hybrid DFT (HSE06) run on Bi6TeS5Se3, sheet (remark: doubtful: it includes the strain energy of another functional's geometry) finished: energy of mixing from Bi2Te2Se and Bi2S2Se as such sheets = -7.841 meV/atom